First-principles data

Crystal	Space group	Case	Method	Remark	Result
Ir	Fm-3m	randomly placed F atoms on Ir sites, 2.9 per 100 lattice sites	GGA-PBEsol	many defects may have changed form on relaxing; not fully relaxed	ρ 22.1 g/cm³; volumetric strain with respect to the ideal crystal with an equal number of sites (error bar of at least 0.5 percentage points) -0.3 %
orthorhombic Ta3N5	-	substitutional K impurity at the Ta site (KTa), 8f site, 6-fold N coordination, ⟨d⟩ = 2.09 Å	DD-RSH-CAM	a lower state may be missing	lower limit of the stable charge states -4 e
amorphous In-Ga-Zn oxide (In:Ga:Zn = 3:2:1)	-	O atom (neighbours Ga at 1.82 Å (which has 4 O), In at 2.09 Å (6 O), In at 2.14 Å (6 O)), defect-free, quenched sample 4	HSE06 ΔSCF on r²SCAN geometries	not checked against measurements; a learned potential made the glass	XPS chemical shift ΔEb of the O 1s level relative to its mean in the defect-free film -0.55 eV
β-Ga2O3	-	substitutional Be impurity at the Ga site neighboring a substitutional Li impurity at the Ga site (BeGa–LiGa), charge -2, spin 1/2, on the Ga site with 4 O at a mean 1.84 Å and the Ga site with 6 O at a mean 2.00 Å, about C1 symmetry, nucleus: O with 1 Be at 1.66 Å and 2 Ga at 1.93 Å, 2.6 Å from the atom with the most spin	HSE06 hybrid DFT	-	l = 1 component of the spin population in the atom's PAW sphere 0.037 electrons
monoclinic ZrO2	-	substitutional Pd impurity at the Zr site (PdZr), charge +1, spin 1/2, about C1 symmetry, nucleus: Zr with 7 O at 2.03 to 2.39 Å, 2.39 Å from the atom with the most spin	PBEsol on HSE06 geometries	a lower, rearranged state exists	Voronoi spin population of the atom -0.008 electrons
CuAl2	I4/mcm, no. 140	freestanding 1.12 nm thick membrane with (101) surface orientation, made, conduction along [1-1-1] at 300 K, slab of 18 atomic layers cleaved to leave Al 0.34 Å above the underlying Cu plane on each face, ordered array of 4.3 N adatoms per nm² on the upper face	PBEsol on rescaled r²SCAN geometries	not checked against measurements; partly reconstructed from the ideal cut; for the clean film: partly reconstructed from the ideal cut	G_bal/G_bal,clean along the same crystal direction 0.794
hydroxylated α-Al2O3(0001) slab bearing 15.3 bridging OH per square nanometer of surface	-	band of the O-H stretch of hydrogen-bonded OH bonded to two Al (the higher in wavenumber of 2 such; one mode per cell) at the reacting site after the step O-SiMe3* + ZnEt2 → O-ZnEt* + SiMe3Et (earlier: SiMe3(NMe2) binds at O-H and loses NMe2 as HNMe2), slab model with a cell area of 1.4 nm²	GGA-PBEsol	another conformer than in r2SCAN+rVV10; the product may have lower forms	mean length of the bonds involved in the stretch 0.979 Å
clean Ni(111)	-	ordered monolayer of the carboxylic acid C7HF5O2 (R-COOH → RCOO* + ½ H2, R = pentafluorophenyl), packing density 3.21 molecules/nm², 2 per supercell	r²SCAN+rVV10 on rev-vdW-DF2 geometries	not checked against measurements	SAM formation energy per molecule vs the unfunctionalized surface and gas-phase precursor (negative if exothermic) -1.70 eV; work function of the surface without the monolayer 5.01 eV
the reaction CH3CHCHC* → CH3CCHC* + H* on Rh(100)	-	-	r²SCAN+rVV10//rev-vdW-DF2	the same calculation in rev-vdW-DF2 missed its lab check	activation energy from the adsorbed reactant 0.72 eV
otherwise clean InN(10-10) surface	-	reaction Ga(CH3)2* + H* → GaCH3* + CH4(g) (elimination from an adsorbed fragment; the group's CH3 leaves with the other site's H) at two bonded surface atoms (In-H and N-Ga(CH3)2), 1.61 nm² simulation cell	transition-state theory on HSE06-D3(BJ)//r²SCAN+rVV10	not checked against measurements; a carrier lies partly on the slab's underside; the surface rearranged as it relaxed	base-10 logarithm of the barrier-crossing rate constant in s⁻¹ at 400 °C -1.8; base-10 logarithm of the barrier-crossing rate constant in s⁻¹ at 550 °C 0.9; base-10 logarithm of the barrier-crossing rate constant in s⁻¹ at 700 °C 2.8
amorphous Ga-Zn-O (Ga:Zn = 1:2) containing one interstitial O2 molecule	-	at a site beside a void where it rests at charge 0 as a triplet O2 molecule, with O–Zn bonds of 2.46 Å and 2.36 Å	HSE06 hybrid DFT	a learned potential made the glass; not checked against measurements, and a related check on crystals missed; one site in one model	effective correlation energy U 0.55 eV
rhodium interstitial in amorphous ZrSiO4	-	for q = +1, averaged over cells with only the lowest-energy site of each counted	r2SCAN meta-GGA	this method missed its lab check; a learned potential made the glass	minimum interatomic distance to Rh 2.04 Å